{"formula": "free-standing HfO2 slab (parent phase: non-polar orthorhombic Pbcn, orientation: (111), cation layers: 5)", "case": "indexed on a 4.9 × 5.7 × 5.2 Å cell, at -3% biaxial strain, bare", "xc": "r²SCAN on r²SCAN+rVV10 geometries", "remark": "not checked against measurements", "energy of the equally strained crystal that it was cut from relative to the bulk monoclinic (P21/c) phase without strain [meV per cation]": 171.9}
{"formula": "isolated slab with 6 metal-atom layers built from bulk antipolar Pbca ZrO2 in the (010) orientation", "case": "indexed on a 10.1 × 5.3 × 5.1 Å cell, at +3% biaxial strain, bare", "xc": "PBEsol on r²SCAN+rVV10 geometries", "remark": "not checked against measurements", "energy of the equally strained crystal that it was cut from relative to the bulk monoclinic (P21/c) phase without strain [meV per cation]": 124.3}
{"formula": "freestanding (001)-oriented Hf0.5Zr0.5O2 thin film 6 cation layers thick, cut from the ferroelectric orthorhombic Pca2_1 phase", "case": "polar axis c, Hf and Zr in alternate planes, at -1.5% biaxial strain, bare, faces named by its polarization as cut", "xc": "one-shot HSE06 on r²SCAN+rVV10 orbitals and geometries", "remark": "not checked against measurements", "energy of the equally strained crystal that it was cut from relative to the bulk monoclinic (P21/c) phase without strain [meV per cation]": 88.9}